Calculations on interstitial Au in amorphous La2O3 (charge state +1, averaged over cells) with r2SCAN+rVV10 on r2SCAN geometries (remark: not checked against measurements; a learned potential made the glass) yield a barrier to migrate 10 Å from its lowest site of 2.81 eV.
With HSE06 on r2SCAN geometries, we obtain for interstitial Ca in amorphous Si2N2O (charge state 0, averaged over cells) (remark: not checked against measurements; a learned potential made the glass; the guest binds to a flaw of the glass in some cells; a lower path may be missing; the glass settles at the lowest site, which raises the barrier) a barrier to migrate 10 Å from its lowest site of 3.60 eV.
Calculations on an extra Pb atom in organosilicate glass (SiCOH) with CH2 as a quarter of its bridges (charge 0, mean over cells) with r2SCAN+rVV10 on r2SCAN geometries (remark: not checked against measurements; the glass is a bond-switching model; a lower path may be missing) yield a barrier to migrate 10 Å from its lowest site of 1.93 eV.
Calculations on an interstitial Fe in organosilicate glass (SiCOH) with a methyl-to-Si ratio of 1 (charge state +1, averaged over cells) with PBEsol on r2SCAN geometries (remark: not checked against measurements; the glass is a bond-switching model) yield a barrier to migrate 10 Å from its lowest site of 0.90 eV.